DFT results

W (Im-3m), Y migration by the vacancy mechanism, on W's site, paired with a vacancy of W by DFT-r2SCAN -> QTAIM charge of Y in the ground-state configuration 1.36 e, local magnetic moment on Y in the most stable configuration 0 μ_B, relaxation volume in the lowest-energy state 2.2 Å³, shortest Y–W interatomic distance in the most stable configuration 2.77 Å